crystal & space group & case & theory & remark & result \\
\hline
rutile GeO2 & P42/mnm & vacancy of Ge, charge -3, spin 1/2, about C1 symmetry, nucleus: O with 2 Ge at 1.77 to 1.78 Å, 2.79 Å from the atom with the most spin & PBEsol on HSE06 geometries & the sign means little, as η is near 1 & oxygen-17 quadrupole coupling constant (QCC) -6.17 MHz \\
methylated amorphous SiO2 (a model of SiOCH), with 2.8 Si-CH3 and 1.4 OH per nm² & - & GeCl4 adsorbed, 1.45 nm² cell, gas at 10 Pa & transition-state theory on r²SCAN+rVV10 & not checked against measurements; one patch of a glass that a learned potential made; the slab may have a lower form & lg θ$_{eq}$ for molecular adsorption at 250 °C, with no reactions considered -8.1 \\
N_O in amorphous In-Ga-Zn-O (In:Ga:Zn = 1:1:2) & - & O site originally coordinated by two Ga at 1.84 and 1.88 Å and one Zn at 1.97 Å & HISS & a learned potential made the glass; not checked against measurements, and a related check on crystals missed; a single hole may be bound too weakly; one site in one model & (−/0) acceptor level below the conduction band 0.90 eV; (−/0) acceptor level above the valence band 2.52 eV \\
gas-phase reaction Hf(MeCp)2(CH3)2 + SiH3NHSiH3 → Hf(N(SiH3)2)(MeCp)(CH3)2 + MeCpH & - & second reactant: a molecular model of an imide bridge; surface modeled: silicon nitride; MeCpH: 1-methylcyclopentadiene & ωB97M-V//ωB97X-D3(BJ) & - & Eckart tunneling coefficient of the highest-lying transition state at 100 °C 3.6; Eckart tunneling coefficient of the highest-lying transition state at 200 °C 2.1; Eckart tunneling coefficient of the highest-lying transition state at 300 °C 1.6; Eckart tunneling coefficient of the highest-lying transition state at 400 °C 1.4 \\
HfZrO4 & Pc & Mg on Hf's site, polar orthorhombic phase, Hf and Zr in alternate (001) planes, charge -1, spin 1/2, about C1 symmetry, nucleus: O with 2 Zr at 2.05 to 2.14 Å and 1 Hf at 2.14 Å, 2.79 Å from the atom with the most spin & HSE06 & - & p contribution to the site's PAW-sphere spin magnetisation 0.019 electrons \\
CH3C(C)CH adsorbed on Ru(0001) & - & - & optB88-vdW//rev-vdW-DF2 & the same calculation in rev-vdW-DF2 missed its lab check & formation energy relative to CH$_4$(g) and H$_2$(g) 3.02 eV \\
a-In–Ga–Zn–O with cation ratio In:Ga:Zn = 2:1:1 & - & O atom (bonded to 2 In and 1 Ga; 2.36 Å from the defect) at interstitial H (charge +1; as a hydroxyl; nearest metals Zn at 2.4 Å, Ga at 2.5 Å, In at 2.7 Å, Zn at 2.8 Å and Ga at 3.1 Å) & LAK on r²SCAN geometries & such values missed their lab check; a learned potential made the glass & ¹⁷O quadrupole coupling constant (C_Q) 4.87 MHz \\
interstitial Ru in a-SiN:H with 20 at.% H & - & q = +4, average of the lowest-energy sites of the cells & r2SCAN & this method missed its lab check; the glass is a bond-switching model; charge or spin leaves the guest in some cells; an electronic state is unsure & nearest-neighbor distance of Ru 1.93 Å \\
reaction of [Ni(C$_2$H$_3$N$_3$)(H$_2$O)$_5$]²⁺ with C$_2$H$_3$N$_3$ in water to give [Ni(C$_2$H$_3$N$_3$)$_2$(H$_2$O)$_4$]²⁺ and H$_2$O & - & ligand, in any protonation state: 1,2,4-triazole & ωB97M-V/SMD//B3LYP-D4 with 12 explicit outer waters & this method missed its lab check; the method's mean absolute error on like measurements is 1.8 log units & log K for binding at 25 °C 3.8; standard free energy of reaction (ΔG°_r, 25 °C) -22.0 kJ/mol \\
the reaction Ta(CH3NCH2)(N(CH3)2)* → Ta(N(CH3)2)* + CH3NCH2* on Si-terminated TaSi2(10-12) & - & - & harmonic transition-state theory on RPBE//rev-vdW-DF2 & the saddle has no imaginary mode on a rigid slab; the barrier may be too low, as DFT didn't follow the whole path & log10 k$_{fwd}$ (s⁻¹) at 200 °C 1.9; log10 k$_{fwd}$ (s⁻¹) at 300 °C 3.8; log10 k$_{fwd}$ (s⁻¹) at 400 °C 5.2; log10 of the reverse rate constant in s⁻¹ at 300 °C, per site at unit coverages 2.6 \\
an N dangling bond (backed by two Ga and one Al) near the interface of Si3N4 on the polar faces of Al0.25Ga0.75N & - & 1.1 Å into the Al0.25Ga0.75N from interface 2, the N face, (000-1), of Al0.25Ga0.75N against Si3N4 & HSE06 & one site in one model & net spin magnetic moment in charge state -1 0.00 μB; shortest interatomic distance from the N atom to a bonded neighbour, Al, charge state -1 1.812 Å; IAO-based partial atomic charge on N at total charge -1 -1.00 e \\
dication [Fe(C$_2$H$_3$N$_3$)(OH)(H$_2$O)$_4$]²⁺ in water & - & octahedral, sextet, ligand bound by 1 ring N, protonated at ring N; ligand, in any protonation state: 1,2,3-triazole & ωB97M-V/SMD//B3LYP-D4 with 12 explicit outer waters & - & combined IAO charge of all outer-sphere H2O molecules 0.54 e \\